Simulation summary

## TaNbS5 in C2
PBEsol results
remark: doubtful: the gap is so narrow that the bands may be inverted
mean electron mass: 0.78 electron masses

## GaAlAsSb(010) in No. 8, 8.0 Å thick film
HSE03 results
work function: 4.68 eV